DFT results

## Si, substitutional Pd (PdSi)
r²SCAN results
remark: may be far off, from a poor partition
net atomic charge of Pd from Bader analysis, defect charge state 0: -1.02 e
net atomic charge of Pd from Bader analysis, defect charge state -1: -1.19 e

## rutile TiO2 in P42/mnm, interstitial Pd
r²SCAN results
net atomic charge of Pd from Bader analysis, defect charge state +4: 1.41 e
net atomic charge of Pd from Bader analysis, defect charge state +3: 1.18 e
net atomic charge of Pd from Bader analysis, defect charge state +2: 0.89 e
net atomic charge of Pd from Bader analysis, defect charge state 0: 0.35 e

## Ge, substitutional Pd (PdGe)
r²SCAN results
net atomic charge of Pd from Bader analysis, defect charge state 0: -0.49 e
net atomic charge of Pd from Bader analysis, defect charge state -1: -0.55 e
net atomic charge of Pd from Bader analysis, defect charge state -2: -0.62 e

## alpha-PdCl$_2$(110), top Pd atom (originally bonded to 4 Cl) carrying 1 NH3, periodic surface cell, 1.55 nm² in area
r2SCAN+rVV10 results
q$_{Bader}$(Pd): 0.72 e
total Bader charge of the ligands: 0.25 e
Pd atom outward displacement: 0.02 Å
shortest surface bond of the Pd atom: 2.31 Å
number of remaining Pd–surface bonds: 3

## quartz (SiO$_2$) in P3$_2$21, Pd interstitial defect (Pd$_\text{i}$)
r²SCAN results
net atomic charge of Pd from Bader analysis, defect charge state +2: 1.13 e
net atomic charge of Pd from Bader analysis, defect charge state +1: 0.64 e
net atomic charge of Pd from Bader analysis, defect charge state 0: 0.01 e
net atomic charge of Pd from Bader analysis, defect charge state -1: -0.48 e
net atomic charge of Pd from Bader analysis, defect charge state -2: -0.85 e

## Si2ON2 in Cmc21, interstitial Pd
r²SCAN results
net atomic charge of Pd from Bader analysis, defect charge state +1: 0.50 e
net atomic charge of Pd from Bader analysis, defect charge state 0: 0.02 e
net atomic charge of Pd from Bader analysis, defect charge state -2: -0.94 e

## α-SnO, Pd interstitial defect (Pd$_\text{i}$)
r2SCAN+rVV10 results
net atomic charge of Pd from Bader analysis, defect charge state 0: -0.64 e

## polar orthorhombic ZrO$_2$, Pd incorporated on the Zr sublattice (PdZr)
r²SCAN results
net atomic charge of Pd from Bader analysis, defect charge state +1: 1.56 e
net atomic charge of Pd from Bader analysis, defect charge state 0: 1.50 e
net atomic charge of Pd from Bader analysis, defect charge state -1: 1.29 e
net atomic charge of Pd from Bader analysis, defect charge state -3: 0.63 e
net atomic charge of Pd from Bader analysis, defect charge state -4: 0.14 e

## GaN, Pd incorporated on the Ga sublattice (PdGa)
r²SCAN results
net atomic charge of Pd from Bader analysis, defect charge state +2: 0.99 e
net atomic charge of Pd from Bader analysis, defect charge state +1: 0.89 e
net atomic charge of Pd from Bader analysis, defect charge state 0: 0.79 e
net atomic charge of Pd from Bader analysis, defect charge state -1: 0.58 e
net atomic charge of Pd from Bader analysis, defect charge state -2: 0.27 e